Computed values

HSE06-D3(BJ)//r²SCAN+rVV10 run on β-phase Si3N4(0001) at coverages of 6.0 NH2 nm⁻² and 6.0 NH nm⁻², reaction Al-N-H* + SiH2Cl2 → Al-N-SiH2Cl* + HCl (next cycle's ligand exchange; following N-H* + AlMe3 → N-AlMe2* + CH4 and then N-AlMe2* + NH3 → N-AlMe(NH2)* + CH4 and then N-AlMe(NH2)* + NH3 → N-Al(NH2)2* + CH4; the grafted Al is bonded to one N and two NH2 of the surface), 1.50 nm² cell finished: lowest unoccupied level of the slab (after the step, with any gaseous product gone, relative to vacuum) = -1.17 eV